Computed values

With DFT (r2SCAN), we obtain for BaCa4Mg5 [P4/mmm, no. 123] an electrons per atom (filled shells, Ba 5p) of 6.0 and a band centre from the Fermi level (filled shells, Ba 5p) of -14.15 eV.
With DFT (r2SCAN), we obtain for La2PdO2 [I4/mmm, no. 139] a gap slope with pressure of 55.0 meV/GPa, a calculated gap slope with log volume of -3.53 eV, a calculated least direct gap slope with log volume of -0.99 eV and a hydrostatic bulk modulus of 64.2 GPa.
Calculations on LaCo2Al10 [Cmcm, no. 63] with DFT (r2SCAN) yield a states at the Fermi level per eV per atom of its element (La 5d) of 0.58, a states at the Fermi level per eV per atom of its element (La 4f) of 0.11, a states at the Fermi level per eV per atom of its element (Co 3d) of 0.56 and a states at the Fermi level per eV per atom of its element (Al 3p) of 0.16.
With DFT (r2SCAN), we obtain for Sc6FeCo [I4/mmm, no. 139] a calculated band gap of 0.00 eV.
Calculations on NbCoRhPd [Pmmm, no. 47] with DFT (r2SCAN) yield a volume of 14.1 Å³/atom.
Calculations on SrP2TeO8 [P21/c, no. 14] with DFT (r2SCAN) yield an elastic constant (C46) of 2.1 GPa.
Calculations on CaLa2BiN [P4/mmm, no. 123] with r2SCAN+rVV10 yield a states at Fermi level with spin-orbit coupling of 0.64 per eV per atom.
Calculations on Mg3Ag2Al [Fd-3m, no. 227] with DFT (r2SCAN) yield an absorption of a small sphere in water (400 to 700 nm) of 9.8 μm²/μm³ and an absorption of a small sphere in water (700 to 1350 nm) of 2.3 μm²/μm³.
With DFT (r2SCAN), we obtain for K3Cd2Cl2F5 [I4/mmm, no. 139] a distance to the next valence band of 0.23 eV.
With r2SCAN+rVV10, we obtain for As2Se5 [Fdd2] a mean Bader charge (As) of 0.54 e and a mean Bader charge (Se) of -0.21 e.
With hybrid DFT (HSE06), we obtain for Rb2TlFeCl6 [R-3m, no. 166] a calculated band gap of 2.29 eV.
Calculations on Tl2SeCl6 [Fm-3m] with r2SCAN+rVV10 yield a volume of 26.0 Å³/atom.
With r2SCAN+rVV10, we obtain for Na2YNpSe4 [P2/m, no. 10] a hole mass (along b) of 0.25 m_e.
Calculations on La2PdPt4Si3 [P-4m2, no. 115] with DFT (r2SCAN) yield a resistivity times mean free path along worst axis of 36.2 ×10⁻¹⁶ Ω m².
Calculations on Fr3TlAs2 [Ibam, no. 72] with r2SCAN+rVV10 yield a band centre from the valence band top (filled shells, As 4p) of -0.98 eV.
Calculations on Pt3Ag2 [P-3m1, no. 164] with DFT (r2SCAN) yield a mean interband ε2 from 800 to 2500 nm of 43.